HSE12s run on Y2CoS2Te2O14 [P-1], Hf_{Y}, 1 of 4 replaced finished: theoretical gap between the highest occupied and lowest unoccupied levels = 2.215 eV, total spin moment ms of the cell = 5 μ_B, max. atomic spin moment ms = 2.736 μ_B
PBE0-1/3 run on copper vanadium oxide Cu3V2O8 [P21/c], Bi_{Cu} (site 1 of 2), 1 of 6 replaced (remark: not the ground state) finished: theoretical gap between the highest occupied and lowest unoccupied levels = 0.000 eV, total spin moment ms of the cell = 4 μ_B, max. atomic spin moment ms = 0.737 μ_B
HISS run on Al5PAsSb3 [R3m], Si_{Al} (next to 3 P and 1 Sb), 1 of 20 replaced finished: theoretical gap between the highest occupied and lowest unoccupied levels = 0.000 eV
HSE06 run on W3MoSSe7 [Pm], neutral V_{W} (site 2 of 3), 24 atoms/cell finished: theoretical gap between the highest occupied and lowest unoccupied levels = 0.000 eV
optB88-vdW run on chalcopyrite CuGaSe2 finished: theoretical gap between the highest occupied and lowest unoccupied levels = 0.045 eV
HISS run on K3H2F [Immm], O_{F}, 1 of 5 replaced finished: theoretical gap between the highest occupied and lowest unoccupied levels = 3.075 eV, total spin moment ms of the cell = 1 μ_B, max. atomic spin moment ms = 0.951 μ_B
r2SCAN run on hexagonal CrSi2, Te_{Cr}, 8.33% Te doping finished: theoretical gap between the highest occupied and lowest unoccupied levels = 0.095 eV
B1WC run on chalcopyrite CdGeAs2 [I-42d], Re substituting for Ge, 1 in 8 (remark: doubtful: the moment doesn't fit the electron count, so bands are partly filled on this k-mesh) finished: theoretical gap between the highest occupied and lowest unoccupied levels = 0.000 eV, total spin moment ms of the cell = 0.750 μ_B, max. atomic spin moment ms = 0.410 μ_B
HSE06 run on hafnium titanium selenide HfTiSe4 [Imma], neutral F_{i}, 24 atoms/cell finished: theoretical gap between the highest occupied and lowest unoccupied levels = 0.000 eV
r2SCAN run on SnSi7Ge8 [P3m1], neutral V_{Ge} (site 2 of 4), 32 atoms/cell finished: theoretical gap between the highest occupied and lowest unoccupied levels = 0.000 eV
LDA run on SiCl2 [Pnma], As substituting for Si, 1 in 8 finished: theoretical gap between the highest occupied and lowest unoccupied levels = 0.000 eV
HSE06 run on scheelite ScVO4, W_{V}, 1 of 8 replaced finished: theoretical gap between the highest occupied and lowest unoccupied levels = 2.057 eV, total spin moment ms of the cell = 1 μ_B, max. atomic spin moment ms = 0.800 μ_B
HSE06 run on Y4CSn2 [I4/mmm], neutral C vacancy, 35-atom cell (remark: doubtful: the moment doesn't fit the electron count, so bands are partly filled on this k-mesh) finished: theoretical gap between the highest occupied and lowest unoccupied levels = 0.000 eV, total spin moment ms of the cell = 1 μ_B, max. atomic spin moment ms = 0.070 μ_B
HSE06 run on Nb2AsP [C2], Zr_{Nb} (site 3 of 5), 1 of 16 replaced (remark: doubtful) finished: theoretical gap between the highest occupied and lowest unoccupied levels = 0.000 eV
SCAN0 run on BeY3CrS7 [P63], neutral S vacancy (site 3 of 3), 24-atom cell (remark: not the ground state) finished: theoretical gap between the highest occupied and lowest unoccupied levels = 2.491 eV, total spin moment ms of the cell = 8 μ_B, max. atomic spin moment ms = 3.698 μ_B
rVV10 run on Cu2CrSe4 [I-42m], neutral Cr-on-Cu antisite, 35-atom cell finished: theoretical gap between the highest occupied and lowest unoccupied levels = 0.162 eV
LDA run on iron aluminum silicide Fe3Al2Si3 [P-1] finished: theoretical gap between the highest occupied and lowest unoccupied levels = 0.198 eV
rVV10 run on rhombohedral Bi2Te3 [R-3m], Se substituting for Te (6-fold site), 1 in 21 finished: theoretical gap between the highest occupied and lowest unoccupied levels = 0.197 eV
HSE06 run on BeLa3CrS7 [P63], neutral S vacancy (site 1 of 3), 24-atom cell (remark: not the ground state) finished: theoretical gap between the highest occupied and lowest unoccupied levels = 1.575 eV, total spin moment ms of the cell = 8 μ_B, max. atomic spin moment ms = 3.602 μ_B
HSE06 run on TaP [I41md], B substituting for P, 1 in 18 finished: theoretical gap between the highest occupied and lowest unoccupied levels = 0.000 eV
BEEF-vdW run on scandium aluminum nitride Sc6AlN7 [I4/mmm], Zr_{Sc} (site 1 of 3), 16.7% Zr doping finished: theoretical gap between the highest occupied and lowest unoccupied levels = 0.000 eV
HSE06 run on BaCoP2O7 [P-1] (remark: doubtful: two programs disagree under PBEsol) finished: theoretical gap between the highest occupied and lowest unoccupied levels = 4.910 eV
PBEsol run on Al4NP3 [Amm2], neutral P vacancy (site 1 of 2), 32-atom cell finished: theoretical gap between the highest occupied and lowest unoccupied levels = 0.000 eV
PBEsol run on stannite Cu2ZnGeSe4 [I-42m] finished: theoretical gap between the highest occupied and lowest unoccupied levels = 0.000 eV, theoretical maximum bandgap in the neighbourhood of the Fermi energy = 0.237 eV; vs lab value: Cu2ZnGeSe4 (phase not stated): band gap = 1.6 eV (direct)
DD-PBE0 run on ringwoodite (Mg2SiO4), Au_{Si}, 1 of 8 replaced finished: theoretical gap between the highest occupied and lowest unoccupied levels = 4.039 eV, total spin moment ms of the cell = 3 μ_B, max. atomic spin moment ms = 1.046 μ_B
DD-RSH-CAM run on magnesium gallium aluminum oxide MgGaAlO4 [Cm], neutral V_{Al} (6-fold site), 28 atoms/cell finished: theoretical gap between the highest occupied and lowest unoccupied levels = 1.668 eV, total spin moment ms of the cell = 3 μ_B, max. atomic spin moment ms = 0.829 μ_B
PBEsol run on SnSi8C [P1], As_{Si} (site 1 of 8), 1 of 32 replaced finished: theoretical gap between the highest occupied and lowest unoccupied levels = 0.000 eV
HSE06 run on SnSb2Te4 [R-3m], Re-for-Sn substitution, 1 in 4 finished: theoretical gap between the highest occupied and lowest unoccupied levels = 0.186 eV, total spin moment ms of the cell = 1 μ_B, max. atomic spin moment ms = 0.846 μ_B
HSE06 run on potassium sodium sulfide KNaS [P4/nmm], neutral V_{K}, 24 atoms/cell (remark: doubtful: the run may have ended in a false, metastable or unconverged electronic or spin state) finished: theoretical gap between the highest occupied and lowest unoccupied levels = 0.000 eV, max. atomic spin moment ms = 0.143 μ_B
HSE06 run on titanium platinum nickel germanide Ti2PtNiGe2 [Pm], neutral V_{Ge} (site 4 of 8), 48 atoms/cell finished: theoretical gap between the highest occupied and lowest unoccupied levels = 0.161 eV
PBEsol run on GaAl5As3Sb3 [Pm], neutral Al_{Sb} (site 2 of 3), 48 atoms/cell (remark: doubtful) finished: theoretical gap between the highest occupied and lowest unoccupied levels = 0.154 eV
TASK run on B20 RuGe finished: theoretical gap between the highest occupied and lowest unoccupied levels = 0.183 eV